DFT results

We ran DFT (r2SCAN) on CoPd2Au2 [I4/mmm] and found that its shear modulus is 40 GPa and its Young's modulus is 112 GPa.

When Mg7NiO8 [P4/mmm] is calculated with r²SCAN+U, the shear modulus is 132 GPa and the Young's modulus is 315 GPa.

When Ag1 In1 Mg2 Te4 [I-4, no. 82] is calculated with r²SCAN+rVV10, the shear modulus is 13 GPa and the Young's modulus is 36 GPa.

When Sb2 Sn2 Zn1 [Imma, no. 74] is calculated with r²SCAN+rVV10, the shear modulus is 25 GPa and the Young's modulus is 64 GPa.

We ran DFT (r2SCAN) on Mo2 N3 Nb1 [Pmn21, no. 31] and found that its shear modulus is 233 GPa and its Young's modulus is 569 GPa.

When B3 Zr1 [P63/mmc, no. 194] is calculated with DFT (r2SCAN), the shear modulus is 136 GPa and the Young's modulus is 330 GPa.

When As1 Li1 Mn1 [P4/nmm, no. 129] is calculated with DFT (r2SCAN), the shear modulus is 31 GPa and the Young's modulus is 76 GPa.

When La2MnCo17Ge4Si4 [Fmmm] is calculated with DFT (r2SCAN), the shear modulus is 70 GPa and the Young's modulus is 185 GPa.

We ran r²SCAN+U on O3 Ti2 [Cc, no. 9] and found that its shear modulus is 78 GPa and its Young's modulus is 195 GPa. In experiments on O3 Ti2 (R-3c), the shear modulus is 94.5 GPa.

When Cs3 Mn2 Se4 [C2/c, no. 15] is calculated with DFT (r2SCAN), the shear modulus is 5 GPa and the Young's modulus is 13 GPa.

We ran DFT (r2SCAN) on B4 N2 O3 [Fdd2, no. 43] and found that its shear modulus is 41 GPa and its Young's modulus is 104 GPa.

We ran DFT (r2SCAN) on Mn9 N16 Si7 [P-4, no. 81] and found that its shear modulus is 88 GPa and its Young's modulus is 229 GPa.

When Fe3 Ge1 [P63/mmc, no. 194] is calculated with DFT (r2SCAN), the shear modulus is 69 GPa and the Young's modulus is 181 GPa.

We ran DFT (r2SCAN) on As1 Ba1 Ga1 Ge1 Mn1 Ni3 Zn1 [P4/nmm, no. 129] and found that its shear modulus is 35 GPa and its Young's modulus is 90 GPa.

We ran DFT (PBEsol) on FeB [Cmcm] and found that its shear modulus is 152 GPa and its Young's modulus is 392 GPa. Experiment gives FeB (Pnma) a Young's modulus of 343 GPa (298 K).

When Cr6 Ge5 Sn1 Ti6 [P-6, no. 174] is calculated with DFT (r2SCAN), the shear modulus is 79 GPa and the Young's modulus is 193 GPa.